First-principles data

compound  space group  case  method  remark  result
the gas-phase reaction TiCp(OiPr)3 → TiCp(OH)(OiPr)2 + propene  -  -  PBE0-D3(BJ)  not checked against measurements  activation enthalpy at 298 K (one step) 240.4 kJ/mol; activation entropy at 298 K and 1 bar (one step) -1 J/(mol K)
the gas-phase dissociation Ge(SiMe3)Cl3⁻ → GeCl3⁻ + SiMe3  -  -  ωB97M-V//ωB97X-D3(BJ)  not checked against measurements  dissociation energy at 0 K 0.77 eV
low-density amorphous InGaZnO4 (5.53 g/cm³)  -  O atom (bonded to 2 In and 1 Ga; to 3 In and 1 Ga without the defect; 2.33 Å from the defect) at interstitial H (charge -1; as a hydroxyl; nearest metals Zn at 2.4 Å, Ga at 2.5 Å, In at 2.5 Å, In at 2.8 Å and Ga at 3.2 Å)  HSE06 on r²SCAN geometries  such values missed their lab check; a learned potential made the glass; metals trap two of the electrons, and in HSE06 such forms are almost never as stable as charge +1; includes a lasting rearrangement of the glass  quadrupole coupling C_Q of ¹⁷O 2.78 MHz
clean W(110) surface  -  MoF6 adsorbed on a full inhibitor layer of butanethiol (bound by BuSH → C4H9* + S* + ½ H2; 2.7 per nm²), 1.48 nm² cell  optB88-vdW//r²SCAN+rVV10  not checked against measurements; the inhibitors move aside, over an unknown barrier  molecular adsorption energy (negative if bound) -2.07 eV
SiFI3* → SiFI2* + I* step on the Si-terminated RhSi(011) slab (MnP prototype, axes b < a < c)  -  -  r²SCAN+rVV10//rev-vdW-DF2  not checked against measurements  reaction energy (each species adsorbed separately) -1.67 eV
hawleyite (CdS)  -  P_i  G0W0 from r²SCAN + r²SCAN relaxation energies  a lower state may be missing; not converged with the cell's size; not checked against measurements  transition level above valence band (0/-1) 2.07 eV
dissociation of adsorbed CH3NH2 into adsorbed CH2NH2 and H on Mo(110)  -  -  rev-vdW-DF2  -  C-H distance in the transition state (breaking bond) 1.51 Å; magnitude of the transition state's imaginary frequency (rigid slab) 1039 cm-1; net Bader charge on the adsorbate in the transition state -0.31 e; zero-point correction to the forward barrier -0.18 eV
GaSb  F-43m  Sb vacancy at the (111) coherent twin boundary, a rotation twin, charge +1  HSE06 on r²SCAN geometries  not checked against measurements  segregation energy (on the site nearest the fault plane, negative if bound, from the side of the polar fault on which the guest's energy is lower) -0.044 eV